With r2SCAN+rVV10, we obtain for the Mössbauer hyperfine parameters of 121Sb in BaNiSb₂ (No. 42) a mean isomer shift against InSb of -0.06 mm/s. With r2SCAN+rVV10, we obtain for the Mössbauer hyperfine parameters of 121Sb in Sr₃Mg₂Cu₂Sb₄ (No. 164) a mean isomer shift against InSb of 1.76 mm/s. Calculations on the 121Sb Mössbauer spectrum of IrPdSb6 (C2/m) with r2SCAN+rVV10 yield a mean isomer shift against InSb of -0.86 mm/s. With DFT (r2SCAN), we obtain for the Mössbauer hyperfine parameters of 121Sb in FePdSb₆ (No. 12) a mean isomer shift against InSb of -0.82 mm/s. Calculations on the Mössbauer hyperfine parameters of 121Sb in Bi₄Sb₃Te (No. 6) with r2SCAN+rVV10 yield a mean isomer shift against InSb of -1.81 mm/s. Calculations on the Mössbauer hyperfine parameters of 121Sb in Ca₂Sc₄Sb₃O₂ (No. 139) with DFT (r2SCAN) yield a mean isomer shift against InSb of 1.92 mm/s. With r2SCAN+rVV10, we obtain for the Mössbauer hyperfine parameters of 121Sb in InSb₃ (No. 63) a mean isomer shift against InSb of -1.84 mm/s. With DFT (r2SCAN), we obtain for the Mössbauer hyperfine parameters of 121Sb in Hf₂ZrPd₄Sb₄ (No. 6) a mean isomer shift against InSb of 1.84 mm/s. Calculations on the 121Sb Mössbauer spectrum of Y6Sb5S (C2/m) with r2SCAN+rVV10 yield a mean isomer shift against InSb of 1.56 mm/s. With DFT (r2SCAN), we obtain for the Mössbauer hyperfine parameters of 121Sb in La₂Pd₃AuSb₄ (No. 115) a mean isomer shift against InSb of 0.56 mm/s. With r2SCAN+rVV10, we obtain for the Mössbauer hyperfine parameters of 121Sb in SrSb₃Se₆ (No. 11) a mean isomer shift against InSb of -5.76 mm/s. With DFT (r2SCAN), we obtain for the 121Sb Mössbauer spectrum of CaAg2Sb2 (Cmcm) a mean isomer shift against InSb of -0.82 mm/s. Calculations on the Mössbauer hyperfine parameters of 121Sb in SrAg₂Sb₂ (No. 129) with r2SCAN+rVV10 yield a mean isomer shift against InSb of -0.31 mm/s. With DFT (r2SCAN), we obtain for the 121Sb Mössbauer spectrum of La2Ir3ZnSb4 (P-4m2) a mean isomer shift against InSb of 1.97 mm/s. Calculations on the 121Sb Mössbauer spectrum of Ca2CuZn2Sb3 (P63/mmc) with r2SCAN+rVV10 yield a mean isomer shift against InSb of 1.65 mm/s. With r2SCAN+rVV10, we obtain for the 121Sb Mössbauer spectrum of In2Sb2O5Cl2 (P-1) a mean isomer shift against InSb of -3.22 mm/s.